Calculated properties

When the Cu-In-Bi compound CuIn2Bi (#160) ((0001) plane strained biaxially by +2.4%, remaining dimensions unchanged) is calculated with r2SCAN-L, the density of states within about 0.2 eV of the Fermi level is 0.441 states/eV per atom and the mean Fermi velocity is 8.758 10⁵ m/s.

We ran SOGGA11 on ZrTi3Co2Ni2Ge4 (#6) (at 3 GPa) and found that its density of states within about 0.4 eV of the Fermi level is 0.744 states/eV per atom.

When niobium iodide (NbI5) (#2) is calculated with DFT-LDA, the computed smallest direct gap is 0.806 eV.

We ran TM on ordered GaP0.8As0.2 (#166) and found that its density of states within about 0.2 eV of the Fermi level is 0.480 states/eV per atom.